MgSeO (space group R3) by PBE => volumetric mass density 4.345 g/cm3, average nearest-neighbor distance 1.995 Å, cell length a 7.982 Å, lattice parameter c 9.915 Å, mean radius of the first coordination shell around the selenium site 1.937 Å
NaCl-type gallium telluride by rev-vdW-DF2 => volumetric mass density 6.433 g/cm3, average nearest-neighbor distance 2.942 Å, cell length a 5.884 Å, minimum Ga–neighbor distance d_min 2.942 Å [measured: GaTe (monoclinic, C2/m): density 5.44 g/cm³]